First-principles data

At the r2SCAN+rVV10 level, the reaction Al-N + H2O → Al-OH + H-N of one molecule with one Al-N bond in non-crystalline AlN (at one 1.83 Å bond picked as typical, with the attacked Al bonded to 4 N, and the leaving N to 4 Al at angles of 104°, 108° and 114° to the bond, in the product) (remark: a learned potential made the glass; other bonds change too; the molecule falls apart with no barrier; the attacked bond doesn't fully break) shows an internuclear distance r between the attacked aluminum and the leaving nitrogen of 1.87 Å, an interatomic distance from the attacked Al center to the O of the reacting molecule of 1.77 Å, a distance d(O–H) between the molecule's O and the H being transferred of 2.34 Å and a distance of the transferred hydrogen atom from the leaving nitrogen atom of 1.02 Å. According to LAK + Boltzmann transport with a constant mean free path, Ru5Ta3B2 in P4/mbm (after r2SCAN structural relaxation) (remark: not checked against measurements) has a Δρ_⊥/ρ_0 (orbital, averaged over three axes, Bλ = 100 T·nm) of 0.17 %, a Δρ_⊥/ρ_0 (orbital, averaged over three axes, Bλ = 1000 T·nm) of 12 %, an ordinary (orbital) longitudinal magnetoresistance averaged over three axes at a field–mean-free-path product of 100 T nm of 0.31 % and an ordinary (orbital) longitudinal magnetoresistance averaged over three axes at a field–mean-free-path product of 1000 T nm of 26 %. At the harmonic transition-state theory on r2SCAN+rVV10//rev-vdW-DF2 level, the reaction SiCl3I* → SiCl2I* + Cl* on Si-terminated C49-TiSi2(021) (axes a < c < b) (remark: the same calculation in rev-vdW-DF2 missed its lab check on barriers; the surface itself rearranges; a bond is so stretched that an adsorbate may be little more than its pieces) shows a base-10 logarithm of the per-site reverse rate constant in s⁻¹ at 300 °C and unit coverages of -5.4. At the optB88-vdW//rev-vdW-DF2 level, CO-precovered Rh(111) (9.9 CO per nm²) with adsorbed HCO (surface cell area 1.01 nm²) (remark: the same calculation in rev-vdW-DF2 missed its lab check on clean surfaces; an adsorbed state may be short-lived) shows an adsorption energy difference from the bare surface (positive if weaker) of 0.36 eV. According to detailed balance with unit sticking on r2SCAN+rVV10//rev-vdW-DF2, CH2CO adsorbate on IrSi(011) with Si termination, indexed with axes b < a < c (remark: the same calculation in rev-vdW-DF2 missed its lab check on binding energies) has a log10 k_des (s⁻¹) at 200 °C of -6.8, a log10 k_des (s⁻¹) at 300 °C of -2.4 and a log10 k_des (s⁻¹) at 400 °C of 0.6. At the rev-vdW-DF2 level, the dissociation of adsorbed SiH2Cl into adsorbed SiH2 and Cl on Mo/Si-terminated tetragonal MoSi2(110) (remark: not checked against measurements) shows an energy change of the surface reaction, each species adsorbed on its own of -0.52 eV. At the rev-vdW-DF2 level, CH2C* dissociation to CHC* + H* on the NiAl(110) surface exposing both Al and Ni shows a length of the breaking C-H bond in the transition state of 1.54 Å, a magnitude of the TS imaginary frequency with the slab atoms held fixed of 810 cm⁻¹, a net Bader charge of the adsorbate at the transition state of -1.69 e and a ZPE correction to the forward barrier of -0.15 eV. At the r2SCAN-D4//ωB97X-D3(BJ) level, the gas-phase dissociation BH2Et → BH2 + C2H5 (remark: not checked against measurements) shows a bond cleavage energy at 0 K of 4.02 eV. According to r2SCAN+rVV10, the AlCl3 molecule adsorbed on an amorphous Si2N2O surface bearing 1.7 NH2, 3.4 OH and 3.4 NH per square nanometer (intact molecule, surface coverage 0.85 nm^-2) (remark: not checked against measurements; one small patch, and a learned potential made the glass; the surface is metastable, as it has a lower form; a bond of the surface opens) has an adsorption energy relative to ½ Al2Cl6 of -1.64 eV. At the r2SCAN-D4/SMD//B3LYP-D4 with no outer waters level, C3H2O4²⁻ coordination to aqueous [Fe(C3H2O4)(H2O)4]⁺ forming [Fe(C3H2O4)2(H2O)2]⁻ with loss of 2 H2O (ligand, in any protonation state: malonate) (remark: the same calculation in ωB97M-V/SMD missed its lab check; the method's mean absolute error on like measurements is 8.8 log units) shows a log10 K_assoc at T = 25 °C of 19.9. According to scalar-relativistic ωB97M-V, a two-atom system of uncharged Mn and Pd in free space (lowest state found, referenced to the free atoms) (remark: not checked against measurements) has a pair interaction energy at an interatomic distance of 0.25 Å of 11653.6 eV, a pair interaction energy at an interatomic distance of 0.3 Å of 7490.6 eV, a pair interaction energy at an interatomic distance of 0.35 Å of 5030.8 eV, a pair interaction energy at an interatomic distance of 0.4 Å of 3503.2 eV, a pair interaction energy at an interatomic distance of 0.45 Å of 2509.4 eV and a pair interaction energy at an interatomic distance of 0.5 Å of 1847.8 eV. At the r2SCAN + T-matrix and Boltzmann transport level, iron replacing gallium (Fe_{Ga}) in ZnInGaO4 (indium gallium zinc oxide) in R3m (ordered cell, q = +1, 4 unpaired spins, no phonon-electron scattering, isotropic average) (remark: this method missed its lab check on dopants that give free carriers; the defect's scattering is probably a little low; leaves out scattering by the defect's spin or reorientation; the change in the bonds probably reaches beyond the atoms calculated; the real, disordered material conducts heat much less well) shows a defect density required to reduce the lattice thermal conductivity by 10% at room temperature of 3.4e+20 cm⁻³. At the B2GP-PLYP-D3(BJ)//ωB97X-D3(BJ) level, the gas-phase ion-pair formation e⁻ + CH2OMe → CH3OCH⁺ + H⁻ + e⁻ (parent molecule: methoxymethyl radical) (remark: not checked against measurements) shows a thermochemical threshold at 0 K of 11.04 eV. According to PBEsol ΔSCF on r2SCAN+rVV10 geometries, a Hf atom (in C8H25HfN4; bonded to 4 N, and to O of the surface) of reacted Hf(NMe2)4 (turned into C8H25HfN4 (with H from the slab, on O)) on β-Si3N4(0001) surface with 6.0 OH and 6.0 NH groups per nm² (surface coverage 0.67 nm⁻²) (remark: not checked against measurements; the surface is metastable, as it has a lower form; other products may be lower; less sure for a transition metal in a compound) has a Hf 4f7/2 binding energy shift relative to Hf bonded to 4 N in gas-phase Hf(NMe2)4 of 0.41 eV. At the ωB97M-V/C-PCM//B3LYP-D4 level, the aqueous cleavage of the Si-O bond of SiF3-OSi(CH3)3 (a cluster model of a silylated oxide or low-k film) by F⁻ (3 further explicit waters, etchant at 1 mol/L, associative path) (remark: this method missed its lab check) shows a ΔG(INT1, adduct) at 25 °C relative to separated reactants of -15.6 kJ/mol, a free energy of the second transition state (formation of the Si–O bond) relative to the isolated reactants at 25 °C of -3.2 kJ/mol, a Gibbs free energy of the second intermediate (adduct) relative to the separated reactants at 25 °C of -7.8 kJ/mol, a ΔG(separated reactants → TS3) at 25 °C with 3 H transfers in TS3 of 32.4 kJ/mol, a Gibbs energy ΔG at 25 °C of the third intermediate (an adduct) referenced to infinitely separated reactants of -0.3 kJ/mol and a Gibbs free energy of the fourth transition state (Si-O bond cleavage) relative to the separated reactants at 25 °C of 7.0 kJ/mol. At the r2SCAN ΔSCF on r2SCAN+rVV10 geometries level, an O atom (in C3H6O2; bonded to H and C) of reacted EtCOOH (inserted into a surface Si-Si bond) on silicon (100) surface in the 2×1 reconstruction with one chlorine atom bonded to each dimer atom (surface coverage 0.85 nm⁻²) (remark: not checked against measurements; other products may be lower) shows a core-level O 1s binding-energy shift (relative to O bonded to H and C in gaseous EtCOOH) of -1.72 eV, an initial-state part of the O 1s shift (relative to O bonded to H and C in gaseous EtCOOH) of 0.58 eV and a final-state (screening) part of the O 1s shift (relative to O bonded to H and C in gaseous EtCOOH) of -2.30 eV. At the LAK on r2SCAN geometries level, an O atom (bonded to 2 In and 1 Ga at 1.89 to 2.21 Å) in amorphous InGaO_x (In/Ga = 1/1) (undefected host, quenched structure no. 2) (remark: such values missed their lab check; a learned potential made the glass) shows a ¹⁷O C_Q of 2.64 MHz. According to B3LYP-D4/C-PCM, the second transition state in the aqueous cleavage of the Si-C bond of Si(OH)3-CH2SiH3 (a cluster model of SiC or SiCO) by F⁻ (1 further explicit water, etchant at 1 mol/L, associative path; at this point: Si-C breaks and H transfer) has a d(Si–C) for the bond to the leaving group of 2.833 Å and a magnitude of the unstable-mode frequency of 293 cm⁻¹. According to r2SCAN with semicore states, an O atom (bonded to 1 In and 3 Zn at 1.95 to 2.22 Å) in amorphous InZnO_x (In/Zn = 1/2) (undefected host, quenched structure no. 1) (remark: such values missed their lab check; a learned potential made the glass) has a ¹⁷O C_Q of 2.09 MHz. According to B2GP-PLYP-D3(BJ)//ωB97X-D3(BJ), the gas-phase dissociative electron attachment e⁻ + InMe2(OCH2CF3) → InMe2 + OCH2CF3⁻ (remark: not checked against measurements) has a thermochemical threshold at 0 K of 1.26 eV. At the transition-state theory with Eckart tunneling on ωB97M-V//ωB97X-D3(BJ) level, the gas-phase ligand exchange Ni(CH2CHCH2)Cp + AlH3 → NiH(CH2CHCH2) + AlH2Cp (remark: not checked against measurements; in ωB97M-V at 300 °C it's limited by the products' separation, so only an upper bound; overstated, as the saddle lies below the reactants) shows a log10 of the fraction of collisions leading to reaction at 100 °C (high-pressure limit) of -13.4, a log10 of the fraction of collisions leading to reaction at 200 °C (high-pressure limit) of -10.2, a log10 of the fraction of collisions leading to reaction at 300 °C (high-pressure limit) of -8.0 and a log10 of the fraction of collisions leading to reaction at 400 °C (high-pressure limit) of -6.5. At the detailed balance with unit sticking on RPBE//rev-vdW-DF2 level, TaBr4/TaSi2(10-12) (Si-terminated) (remark: the same calculation in rev-vdW-DF2 missed its lab check on binding energies) shows a log10 k_des (s⁻¹) at 200 °C of 4.3, a log10 k_des (s⁻¹) at 300 °C of 6.7 and a log10 k_des (s⁻¹) at 400 °C of 8.3. According to scalar-relativistic CCSD(T), an isolated pair of neutral Y and Ba atoms (lowest electronic state found, head-on collision, by centre-of-mass energy) (remark: not checked against measurements; less sure, as one determinant describes the pair poorly) has an apsis of the collision at 1 eV of 2.578 Å and an apsis of the collision at 3 eV of 2.252 Å. According to r2SCAN meta-GGA, chlorine in an interstitial position (Cl_{i}) in Hf2Si (dihafnium silicide) in I4/mcm has a point-defect relaxation volume from a 192-site supercell calculation of 19.7 Å3 and a distance from the point-defect atom to the closest hafnium atom of 2.29 Å. According to B2GP-PLYP-D3(BJ)//ωB97X-D3(BJ), the gas-phase dissociation Ti(NMe2)4 → Ti(NMe2)3 + NMe2 (remark: not checked against measurements) has a bond cleavage energy at 0 K of 3.64 eV. At the r2SCAN on r2SCAN+rVV10 geometries level, a slab model of the tetragonal ZrO2 (101) surface (P42/nmc, free-standing, 6 cation layers) (indexed on a 3.6 × 3.6 × 5.2 Å cell, 1×2 cell, bare, doped with 2 Y for Zr and 1 O vacancy per 91 Å² cell, dopants in the second cation layer) (remark: not checked against measurements) shows a solution energy relative to bixbyite Y2O3 and monoclinic ZrO2 of -0.565 eV per Y and a change in vacuum-level offset upon doping (face nearer the dopants minus far face) of -0.54 eV. According to rev-vdW-DF2, CH3O* on Ni/Si-terminated NiSi(111) (surface cell area 1.16 nm²) (remark: the surface itself rearranges) has a WF at 8.6 per nm² of 3.35 eV and a Bader net charge per adsorbed species (mean) at 8.6/nm² of -0.81 e. According to harmonic transition-state theory on r2SCAN+rVV10//rev-vdW-DF2, AlCl2* + CuI* → AlCl2I* + Cu* on θ-CuAl2(001) (Al termination) (remark: the same calculation in rev-vdW-DF2 missed its lab check on barriers; the saddle is only one stage's, and another may be higher; DFT didn't follow the whole path) has a log10 k_fwd (s⁻¹ per site, unit coverages) at 200 °C of 4.9, a log10 k_fwd (s⁻¹ per site, unit coverages) at 300 °C of 6.2 and a log10 k_fwd (s⁻¹ per site, unit coverages) at 400 °C of 7.1. At the HSE06 hybrid DFT level, nickel in an interstitial position (Ni_{i}) in HfO2 (hafnium oxide) in Pca2_1 (lowest-energy state along the hop path) (remark: not checked against measurements) shows a P_min (q = 0), lowest principal value of the elastic dipole tensor P_ij (P > 0 for expansion) of 6.9 eV, a second-largest principal component of the elastic dipole tensor for charge state 0 (positive if the defect expands the lattice) of 11.4 eV and a maximum eigenvalue of the elastic dipole tensor P_ij for q = 0 (positive = expansive) of 13.4 eV. At the r2SCAN-D4//ωB97X-D3(BJ) level, the gas-phase dissociative electron attachment e⁻ + Si(vinyl)F3 → SiF3 + C2H3⁻ (remark: not checked against measurements) shows a thermochemical threshold at 0 K of 3.83 eV. According to PBE0-D3(BJ)//ωB97X-D3(BJ), In⁺ production in the gas phase through e⁻ + InF → In⁺ + F + 2e⁻ (remark: not checked against measurements) has a thermochemical threshold at 0 K of 11.04 eV. According to r2SCAN meta-GGA, Pt on Ti's site in amorphous TiN (mean over sites) (remark: a learned potential made the glass) has a net atomic charge of Pt from Bader analysis of -0.28 e, a QTAIM atomic volume of Pt of 19.9 Å3, a magnetic moment of Pt of 0.0 Bohr magnetons and a shortest Pt–X distance (X = any atom) of 2.01 Å.